At the LDA level, NaTaO3 [R3c] shows a maximum phonon frequency at Γ (simulation cell) of 957.5 1/cm.
According to MACE-MPA-0 (machine-learned potential), ordered Cs₁.₅Rb₀.₅O [Pn-3m] has a maximum phonon frequency at Γ (simulation cell) of 230.6 1/cm.